Crystal, Space group, Theory, Magnetic moment [μB per atom], lab value
Ni-Fe compound Ni3Fe, P4/mmm, PBEsol+SOC, 1.10, "Fe0.25Ni0.75 (Pm-3m): saturation moment per atom 1.22 μB (single crystal, 300 K, atomically ordered, volume magnetization)"
TiTa2Te4 (titanium tantalum telluride), C2/m, PBEsol+SOC, 0.13, -